DFT results

With the study of adsorption in HSE06+D4 (starting from r2SCAN's structures), we obtain for the (211) surface of Ni2B (I4/mcm) an adsorption energy ΔE_H calculated with HSE06+D4 of -0.74 eV, a ΔE$_{ads}$(CO) at the HSE06-D4 level of -2.06 eV and an E$_{ads}$(H) − E$_{ads}$(CO) (HSE06+D4) of 1.32 eV.